[r2SCAN on r2SCAN+rVV10 geometries] As₂Se₃ glass, reaction Se-Se + HF → Se-F + H-Se of one molecule with one Se-Se bond, at one typical 2.33 Å bond, attacked Se bonded to 1 Se and 1 As, leaving Se bonded to 1 Se and 1 As at 103° to the bond (remark: the same calculation in r2SCAN+rVV10 missed its lab check on reaction energies; a learned potential made the glass): energy of the product minus that of the free molecule plus the empty glass = 1.56 eV
[r2SCAN+rVV10] Ge(100)(2×1) with two F atoms per dimer (one on each Ge), etch step (*Ge)2GeF2 + HCl(g) → (*Ge)GeClF2 + *GeH (HCl breaking the Ge-Ge back bond; once the site has reacted with 1 F2), 1.28 nm² supercell: new Ge-Cl bond length in the product = 2.11 Å, new Ge-H bond length in the product = 1.54 Å
[r2SCAN+rVV10] otherwise clean InP(110) surface, reaction CH3* + H* → CH4(g) (recombinative desorption) at two top atoms that face each other across a trough (In-CH3 and P-H), surface cell area 1.47 nm² (remark: not checked against measurements): overall reaction energy, products separated = -0.47 eV, reaction energy ΔE before by-product desorption, products adsorbed = -0.68 eV, product desorption energy = 0.21 eV
[HSE06 ΔSCF on r2SCAN geometries] beta-gallium sesquioxide, sulfur at the oxygen position paired with a gallium vacancy, charge -3, on the Ga site with 4 O at 1.84 to 1.87 Å, the Ga site with 4 O at 1.84 to 1.87 Å, the Ga site with 4 O at 1.84 to 1.87 Å and the O site with 3 Ga at 1.84 to 1.94 Å, atom: O with 3 Ga at 1.89 to 1.93 Å, 2.0 Å from the defect (remark: such values missed their lab check): O 1s core-level shift relative to the same site in the perfect crystal = -2.03 eV, ΔEB(O 1s) relative to the perfect-crystal O site average = -1.93 eV
[r2SCAN] amorphous GaZnO_x (Ga/Zn = 1/5), Ga atom (bonded to 4 O and 1 H; to 4 O without the defect; 1.78 Å from the defect) at interstitial H (charge -1; as H on metal; nearest metals Zn at 1.7 Å, Ga at 1.8 Å, Zn at 2.2 Å, Zn at 3.0 Å and Zn at 3.1 Å) (remark: such values missed their lab check; a learned potential made the glass; usually not the lowest form at this charge; the sign means little, as η is near 1): ⁷¹Ga C_Q = -6.7 MHz, electric-field-gradient (EFG) asymmetry η = 0.98
[PBEsol ΔSCF on r2SCAN geometries] cubic yttrium sesquioxide (Ia3̄), aluminum at the yttrium position paired with hafnium at the yttrium position, charge +1, on the Y site with 6 O at 2.25 to 2.33 Å and the Y site with 6 O at 2.28 Å, atom: Hf with 6 O at 2.02 to 2.19 Å, part of the defect (remark: such values missed their lab check, which had only other elements; the frozen core may make Hf's shifts 10 to 20% too large): Hf 4f core-level binding energy shift relative to substitutional Hf on the Y site in charge state +1 = -0.46 eV
[r2SCAN-D4//ωB97X-D3(BJ)] the gas-phase ligand exchange TiF4 + GeH4 → TiHF3 + GeH3F (remark: not checked against measurements; the saddle lies below the separated products): enthalpy barrier at 298 K with respect to the free reactants on the singlet potential energy surface = 133.9 kJ mol⁻¹
[LDA] layered hexagonal (held flat) AlN with Si on 6.25% of the cation sites and compensating vacancies on 2.08% of the cation sites, clamped to the wurtzite phase's (0001) plane at +3% biaxial strain, one quasi-random Al44Si3N48 cell (remark: not checked against measurements): energy above the wurtzite film = 174.5 meV per formula unit
[r2SCAN] symmetric Σ17 (530)[001] tilt boundary in bcc W with C atoms at the interface, interstitial solute, 3.42×10¹⁴ atoms/cm² (remark: the solute changed the boundary's structure): shortest C-W contact = 2.19 Å, q_Bader(C solute) = -1.52 e, expansion normal to the boundary relative to the clean boundary = 0.04 Å
[r2SCAN on HSE06 geometries] wurtzite AlN (P63mc), Ca on Al's site next to Ge on Al's site, charge -1, spin 1/2, about C1 symmetry, nucleus: N with 3 Al at 1.86 to 1.87 Å and 1 Ge at 1.97 Å, 1.97 Å from the atom with the most spin (remark: this charge is never the stable one; in a test radical the isotropic part was over 25% off the all-electron value): isotropic hyperfine parameter A_iso of ¹⁴N = 73.1 MHz, ¹⁴N anisotropic hyperfine constant b (A∥ = a + 2b) = 7.22 MHz
[PBEsol] 2-atom iron cluster supported on β-Si₃N₄(101̄0) bearing 4.5 NH₂ and 4.5 NH per square nanometre, before reaction with the surface (remark: the same calculation in r2SCAN+rVV10 missed its lab check; may include a change of the surface itself; an atom lies within the surface; the flat form isn't level): energy change on going from the flat-lying to the heaped or upright form = 0.07 eV
[ωB97M-V/SMD//B3LYP-D4] rupture of the Si–N linkage upon H₂F₃⁻ attack on Si(NHSiH₃)(NH₂)₂–NHSiH₃ (a molecular model of silicon nitride) in aqueous media, 3 additional explicit water molecules, 1 M etchant, associative mechanism (remark: this method missed its lab check; in ωB97M-V/SMD it lies below a neighboring minimum, so is no barrier from that side): relative Gibbs energy of TS4 (hydrogen transfer, 25 °C, separated reactants taken as zero) = -39.2 kJ mol⁻¹